We ran RPBE ΔSCF on r2SCAN+rVV10 geometries on an S atom (bonded to 4 W of the surface) of reacted COS (split into CO (on W) and S (on W)) on bare W(110) slab (adsorbed at an areal density of 0.88/nm²) (remark: not checked against measurements; other products may be lower) and found that its BE(S 2p3/2) + Φ(adsorbate-free surface) − BE(S 2p3/2, S bonded to C in COS gas) is -3.93 eV.